| compound | space group | system | functional | remark | net magnetic moment of the simulation cell (spin only) [μ_B] | largest single-site spin moment (m_max) [μ_B] |
|---|---|---|---|---|---|---|
| Cd7HgS8 | P3m1 | neutral Cd vacancy (site 4 of 7), 48-atom cell | r2SCAN | doubtful: the moment doesn't fit the electron count, so bands are partly filled on this k-mesh | 1.722 | 0.290 |